[PBE] Sn2CdMnO6 [#146]: average volume per atom = 13.0 Å3/atom